DD-r2SCAN run on silicon, complex formed by a Co interstitial defect and a substitutional Ga impurity, in its lowest form at each charge finished: V_rel (q = 0) = 5.5 Å^3, biaxial strain coefficient of the formation energy, (001) plane, tensile strain positive, charge state q = 0 = -43 meV/%, strain derivative of the defect formation energy for uniaxial stress along [110] (tensile strain positive), charge state 0, minimum over defect orientations = -24 meV/%, strain derivative of the defect formation energy for uniaxial stress along [110] (tensile strain positive), charge state 0, maximum over defect orientations = -16 meV/%
HSEsol run on β-Ga2O3 (C2/m), Mg on Ga's site, in its lowest form at each charge (remark: not checked against measurements) finished: relaxation volume of the defect with charge -1, electron chemical potential at the VBM = 3.0 Å^3, relaxation volume at charge -1, Fermi level at the bottom of the conduction band = -4.1 Å^3, slope of defect formation energy vs. (001) biaxial tensile strain, charge state -1, Fermi level at VBM = -52 meV/%, strain coefficient of the formation energy for uniaxial stress along [100], tension positive, charge state q = -1, E_F = VBM = -14 meV/%